| Formula | Space group | Method | Result |
|---|---|---|---|
| matlockite (PbFCl) | P4/nmm | DFT (PBEsol) | shear modulus (Hill average) 21.19 GPa; Young's modulus (Hill average) 56.63 GPa; elastic constant C11 88.09 GPa; elastic constant C12 46.36 GPa; elastic constant C13 45.55 GPa |
| rhombohedral magnesium zinc selenide (MgZnSe₂) | R3m | PET-OMAD-S (machine-learned potential) | shear modulus (Hill average) 19.08 GPa; Young's modulus (Hill average) 51.06 GPa; elastic constant C11 82.68 GPa; elastic constant C12 38.79 GPa; elastic constant C13 34.44 GPa; elastic constant C33 93.31 GPa |
| tetragonal potassium silver chloride (KAgCl₂) | P4/mmm | DFT (PBEsol) | shear modulus (Hill average) 11.40 GPa; Young's modulus (Hill average) 30.58 GPa; highest zone-centre vibration of the computed cell 252.7 cm⁻¹; Poisson's ratio (Hill average) 0.342; longitudinal speed of sound in a polycrystal 3.584 km/s; transverse speed of sound in a polycrystal 1.757 km/s |
| trigonal BaAlGeH | P3m1 | DFT (PBEsol) | shear modulus (Hill average) 39.97 GPa; Young's modulus (Hill average) 95.08 GPa; elastic constant C11 129.5 GPa; elastic constant C12 29.88 GPa; elastic constant C13 26.14 GPa |